tungsten carbide [#187], self-supporting film (orientation (0001), thickness 0.99 nm), 7 atomic planes thick, tungsten outermost on each side
functional: RPBE on rescaled r²SCAN geometries
density of states at the Fermi level: 0.233 states/(eV atom)

gas-phase reaction Hf(OMe)3(OiPr) → Hf(OMe)2(OiPr) + OMe
functional: ωB97M-V//PBE0-D3(BJ)
remark: not checked against measurements
bond dissociation enthalpy at 298 K: 483.3 kJ/mol
ΔGr at 298 K and 1 bar: 428 kJ/mol
ΔGr at 500 K and 1 bar: 386 kJ/mol
ΔGr at 700 K and 1 bar: 345 kJ/mol

amorphous In-Ga oxide (In:Ga = 3:1), O atom (bonded to 2 In and 1 Ga; 2.65 Å from the defect) at an O vacancy holding two H (charge 0; as two H on metals; the missing O was bonded to 2 In and 2 Ga; nearest metals Ga at 2.1 Å, In at 2.1 Å, Ga at 2.2 Å, In at 2.5 Å and Ga at 3.3 Å)
functional: r2SCAN
remark: such values missed their lab check; a learned potential made the glass
¹⁷O quadrupole coupling constant (C_Q): 5.45 MHz
asymmetry parameter η of the electric field gradient tensor: 0.45

the gas-phase ion-pair formation e⁻ + V(OMe)2 → V(OMe)⁺ + OCH3⁻ + e⁻
functional: ωB97M-V//ωB97X-D3(BJ)
remark: not checked against measurements
thermochemical threshold at 0 K: 9.67 eV

the reactant complex of the gas-phase abstraction Ru(cymene)(tmm) + H → Ru(cyclo[C(CH(CH2)(CH3))CHCHC(CH3)CHCH])(tmm) + H2, doublet; cymene: p-cymene, tmm: trimethylenemethane
functional: ωB97X-D3(BJ)
C-H internuclear distance for the bond broken in going from reactants to products: 1.10 Å
C-H MBO (bond broken on reaction): 0.97
interatomic distance for the H-H bond made in the reaction: 6.11 Å
H–H Mayer bond order (bond formed in the reaction): 0.00

Ga(NEt2)3 adsorbed on bare Cu(111), adsorbed as the whole molecule, 0.67 per square nanometre
functional: rev-vdW-DF2
closest bonding distance of adsorbate Ga to surface Cu: 2.53 Å

reaction RhCp(CO)2* → Rh(cyclo[CCHCHCHCH])(CO)2* + H* on Rh(111) precovered with 5.1 O per nm², surface cell area 1.57 nm²
functional: harmonic transition-state theory on rev-vdW-DF2
remark: this method missed its lab check on clean surfaces' barriers; may be too fast, as any rise to the separated fragments isn't counted
log10 of the forward rate constant in s⁻¹ at 200 °C: 1.5
log10 of the forward rate constant in s⁻¹ at 300 °C: 3.4
log10 of the forward rate constant in s⁻¹ at 400 °C: 4.8
log10 of the reactive uptake coefficient at 300 °C, excluding site blocking by the layer: 0.0

gaseous SnH(SiH3), name: hydrido(silyl)tin
functional: binary-encounter-Bethe (BEB) theory on Hartree-Fock orbitals with an ωB97M-V threshold
remark: not checked against measurements
total cross section for ionization by electron impact at 10 eV: 0.586 Å²
total cross section for ionization by electron impact at 12 eV: 1.58 Å²
total cross section for ionization by electron impact at 15 eV: 3.28 Å²
total cross section for ionization by electron impact at 20 eV: 5.82 Å²
total cross section for ionization by electron impact at 30 eV: 8.70 Å²
total cross section for ionization by electron impact at 50 eV: 9.97 Å²

wurtzite-type Al0.75Sc0.25N containing Si at 6.25% of cation sites and charge-balancing cation vacancies at 2.08% of cation sites, (0001) film, equibiaxial strain +3%, one SQS realization (Al32Sc12Si3N48), single polarization domain
functional: LDA
remark: not checked against measurements
stiffness tensor element c11: 290 GPa
stiffness tensor element c12: 128 GPa
stiffness tensor element c13: 123 GPa
stiffness tensor element c33: 122 GPa
stiffness tensor element c44: 118 GPa

rutile TiO2 codoped with 1 P_Ti and 1 N_O per 8 f.u., lowest-energy configuration found, zero stress, space group P1
functional: PBEsol
remark: not checked against measurements
frequency of the lowest optical mode at Γ in the 24-atom cell without LO-TO splitting: 97 1/cm
highest zone-centre optical phonon frequency in the 24-atom cell without LO-TO splitting: 994 1/cm

Si-O scission by HF(aq) in Si(OH)3-OZr(OH)3 (Zr silicate cluster), 3 additional explicit H₂O, etchant at 1 mol L⁻¹, associative reaction path
functional: r²SCAN-D4/SMD//B3LYP-D4
remark: this method missed its lab check; the metal has fewer neighbors than in many solids, so may react far more easily than its film; the metal may hold too few waters; forms with a further bridge, which can be much lower, were left out
overall free-energy barrier ΔG‡ (25 °C, largest climb from the reactants or any earlier minimum): 65.8 kJ/mol
log10 of the pseudo-first-order Eyring rate constant per bond in s⁻¹ at 25 °C and 1 mol/L etchant: 1.3

AlN [P63mc], wurtzite structure, in compression along [2-1-10], other stresses relaxed
functional: RPBE
remark: past the first instability in r2SCAN
compressive true stress σ_true at 28% compressive strain: 213.8 GPa
compressive true stress σ_true at 29% compressive strain: 207.9 GPa
compressive true stress σ_true at 30% compressive strain: 184.4 GPa

non-crystalline HfO2 with 6.7 F atoms per square nanometre, reaction Hf(C2H5)3* + F* → Hf vacancy + HfF(C2H5)3(g) at a top Hf atom (originally bonded to 5 F and 1 O), 1.19 nm² surface cell
functional: rev-vdW-DF2//r²SCAN+rVV10
remark: not checked against measurements; one patch of a glass that a learned potential made; the surface is metastable, as it has a lower form
etch product desorption energy: 2.99 eV

dissociation of gaseous Si(SiH3)F2 into SiF2 and SiH3
functional: ωB97M-V//ωB97X-D3(BJ)
remark: not checked against measurements
D_0: 1.05 eV

bare bixbyite In2O3(111), reaction In* + Ga(CH3)3(g) → [1 Ga in In's place]* + In(CH3)3(g) at a top In atom (originally bonded to 5 O), 1.78 nm² cell
functional: RPBE//r²SCAN+rVV10
remark: not checked against measurements
calculated reaction energy of the conversion reaction: 0.40 eV

(2×2)-O_hcp/Ru(0001) at θ_O = 0.25, surface Ru atom (bonded to 9 Ru, and to O and C of the adsorbate; 1.2 Å below the adsorbate-free surface's top heavy atom) beside intact adsorbed COS, adsorbed at a surface density of 0.99 × 10¹⁴ per cm²
functional: PBEsol ΔSCF on r²SCAN+rVV10 geometries
remark: its lab check passed, but had no case like this; partly dissociated, with a bond stretched by over 18%; at best metastable, as a reacted form is lower
binding energy of the Ru 3d5/2 photoemission line (zero at the Fermi level, calibrated using one measured line): 279.69 eV
ΔEB(Ru 3d5/2) relative to the substrate line: -0.30 eV

polar orthorhombic zirconia, copper at an interstitial site (Cu_i), chemical potentials referenced to the elemental phases
functional: r²SCAN with HSE06 band edges
remark: a lower state may be missing; not checked against measurements
formation energy for EF in the middle of the band gap: 3.03 eV
stable charge state q at midgap EF: 1 e

gaseous ZnCl(StBu), name: (tert-butanethiolato)chlorozinc
functional: B2GP-PLYP-D3(BJ)//ωB97X-D3(BJ)
remark: not checked against measurements
IP_vert: 8.94 eV
adiabatic ionisation energy: 8.78 eV
EA_ad: 0.80 eV
vertical detachment energy (VDE) of the anion: 1.90 eV

Si3N4(0001) (β phase, NH2: 6.0 nm⁻², NH: 6.0 nm⁻²), Si atom (in ClHSi; bonded to H and Cl, and to N of the surface) of the adsorbed product of the step N-SiH2Cl* + H → N-SiHCl* + H2 (earlier: SiH2Cl2 binds at N-H and loses Cl as HCl), adsorbed at a surface density of 0.67 × 10¹⁴ per cm²
functional: PBEsol ΔSCF on r²SCAN+rVV10 geometries
remark: not checked against measurements; the product may have lower forms; less sure, as electrons probably drifted into a level that the hole pulls down
Si 2p3/2 BE shift relative to gas-phase SiH2Cl2 (Si bonded to 2 H and 2 Cl): -3.37 eV

4H-silicon carbide, iron at an interstitial site (Fe_i), total magnetic moment 0 μB for q = +2 and 1 μB for q = +1, metastable configuration at q = +1
functional: HISS
remark: a lower electronic state was found
configuration coordinate displacement ΔQ for the +2/+1 transition: 0.84 amu^½ Å
largest atomic displacement between the +2 and +1 charge states: 0.07 Å

gaseous BMe(NH2)2, name: diamino(methyl)borane
functional: ωB97X-D3(BJ)
stockholder (Hirshfeld) charge on B: 0.18 e
Hirshfeld fragment charge of the CH3 ligand: -0.09 e
charge on each amido ligand (Hirshfeld): -0.04 e

cleavage of iodine from surface-bound SiIN(CH3)2, with SiN(CH3)2 and I both staying adsorbed, on C54-TiSi2(111) terminated by silicon
functional: RPBE//rev-vdW-DF2
transition-state energy relative to the adsorbed reactant: 0.25 eV

Mo(PF3)4 adsorbed on Si-terminated hexagonal MoSi2(10-11)
functional: RPBE//rev-vdW-DF2
remark: the same calculation in rev-vdW-DF2 missed its lab check
E_form using solid Mo and HF, PH3 and H2 gases as references: -4.68 eV

gas-phase reaction Si(CH3)2(N(CH3)2)2 + C6H5OH → Si(CH3)2(OC6H5)(N(CH3)2) + HN(CH3)2, second reactant: a molecular model of a phenolic hydroxyl; surface modeled: an oxidised carbon mask, or a resist
functional: ωB97M-V//ωB97X-D3(BJ)
remark: not checked against measurements
reaction enthalpy ΔHr (298 K): -51.5 kJ/mol
Gibbs free energy change for the reaction at 100 °C and 1 bar: -49.4 kJ/mol
Gibbs free energy change for the reaction at 200 °C and 1 bar: -48.4 kJ/mol
Gibbs free energy change for the reaction at 300 °C and 1 bar: -47.3 kJ/mol
Gibbs free energy change for the reaction at 400 °C and 1 bar: -46.0 kJ/mol

surface reaction Al(CH3)2Cl_ads → Al(CH3)Cl_ads + CH3_ads at the Al-terminated (001) surface of θ-CuAl2
functional: optB88-vdW//rev-vdW-DF2
remark: the same calculation in rev-vdW-DF2 missed its lab check
transition-state energy relative to the adsorbed reactant: 0.40 eV
transition-state level on the energy profile, with the gas-phase reactant as zero: -0.99 eV

organosilicate glass (SiCOH) with 25% of the bridging O atoms replaced by CH2 (Si32C16O48H32 supercell), reaction Si-O + HF → Si-F + H-O of one molecule with one Si-O bond, a single typical 1.63 Å bond between the attacked Si (bound to 4 O) and the leaving O (bound to 2 Si, bond angle 144°)
functional: PBE0-D3(BJ) on r²SCAN+rVV10 geometries
remark: barely checked against measurements; the glass is a bond-switching model; probably about 0.2 eV too low, to judge by coupled cluster on molecules; the highest of 2 saddles
transition-state energy relative to the gas-phase molecule and pristine glass: 1.18 eV
activation energy relative to the molecule's lowest-energy state next to the bond: 1.63 eV

adsorbed CHC on the Ru/Si-terminated (110) surface of CsCl-type RuSi, surface cell area 0.97 nm²
functional: rev-vdW-DF2
remark: the surface itself rearranges; at best metastable in rev-vdW-DF2
work function Φ at 9.3 nm⁻²: 3.94 eV
mean atoms-in-molecules (Bader) net charge per adsorbate at 9.3 per square nanometre: -0.91 e

second transition state in the aqueous cleavage of the Si-N bond of Si(OSi(OH)3)(OH)2-NHSiH3 (a cluster model of nitride with silica on it) by H3PO4, 3 further explicit waters, etchant at 1 mol/L, associative path; at this point: Si-N breaks
functional: ωB97M-V/SMD//B3LYP-D4
Si–N(leaving group) Wiberg bond index: 0.18
q_IAO(central Si): 1.91 e
IAO atomic charge on the departing N atom: -0.98 e

a-InGaZnO4 surface with an areal OH density of 6.9 × 10¹⁴ cm⁻², reaction O-H* + SnMe4 → O-SnMe3* + CH4 (first ligand exchange), 1.16 nm² supercell
functional: HSE06-D3(BJ)//r²SCAN+rVV10
remark: one patch of a glass that a learned potential made
calculated initial band gap Eg of the thin slab with its surface states: 3.00 eV
vacuum-aligned highest occupied eigenvalue of the initial slab: -6.69 eV
E_LUMO of the slab vs. vacuum (before the step): -3.68 eV
calculated HOMO–LUMO gap of the thin slab at the TS (including surface states): 2.99 eV
calculated band gap of the thin slab after the reaction step (surface states included, any gas-phase product removed): 3.00 eV
energy of the slab's highest occupied state with respect to vacuum after reaction and desorption of any gaseous byproduct: -6.31 eV

ScAl7N8 [Cm], Zn on Al's site, an ordered alloy, on the 2a site with 4 N neighbours at a mean 1.91 Å, with the pure elements as reservoirs
functional: HSE06
remark: not checked against measurements
formation energy for EF in the middle of the band gap: 3.09 eV
stable charge state q at midgap EF: -1 e
formation energy in the 0 charge state with the Fermi level at the valence band maximum: 4.76 eV
formation energy in the -1 charge state with the Fermi level at the valence band maximum: 5.78 eV

bare Si(100), with buckled dimers (p(2×2)), O atom (in OS; bonded to S, and to Si of the surface) of reacted SOCl2 (split into OS (on Si) and 2 × Cl (on Si)), coverage 0.85 per nm²
functional: HSE06 ΔSCF on r²SCAN+rVV10 geometries
remark: its lab check passed, but had no case like this; other products may be lower
O 1s binding energy (referenced to the vacuum level of the adsorbate-free surface, calibrated to one measured line): 536.29 eV

bcc molybdenum, platinum–vacancy pair (V_Mo–Pt_Mo), at the lowest point of the migration energy curve
functional: r2SCAN
remark: a rival form or path lies close; the same calculation in PBEsol missed its lab check
V_rel: -6.7 Å³